DFT results

Compound, Case, Method, Minimum O(molecule)–Mo(surface) distance [angstrom], d_min(Mo_mol–Mo_surf) [angstrom], "Vertical position of the precursor's Mo atom relative to the topmost non-hydrogen atom of the unperturbed layer, positive above [angstrom]", net QTAIM (Bader) charge of the adsorbed species [e]
clean molybdenum (110) surface, "MoO2Cl2 adsorbed on a full inhibitor layer of C6H6 (bound by C6H6 → C6H5* + ½ H2; 2.6 per nm²), less one molecule per cell,, lateral cell area: 1.54 nm²", r2SCAN+rVV10, 2.07, 2.52, -0.5, -2.52